Calculated properties

HSE06 hybrid DFT predicts that interstitial Ir in 4H-SiC (P63mc) (net spin 1 μB at charge +2 and 0 μB at charge +1, in a metastable form at charge +1) (remark: one charge is never the lowest (negative U)) has a total mass-weighted distortion ΔQ (+2/+1) of 3.35 amu^½ Å and a largest shift in atomic position between the relaxed +2 and +1 charge states of 0.20 angstrom.

HISS predicts that aluminum replacing silicon (AlSi) in Si₂N₂O (disilicon dinitride oxide) (Cmc2₁) (spin magnetic moments of 2 and 1 μB in charge states +1 and 0, respectively) has a total mass-weighted distortion ΔQ (+1/0) of 1.27 amu^½ Å and a largest shift in atomic position between the relaxed +1 and 0 charge states of 0.11 angstrom.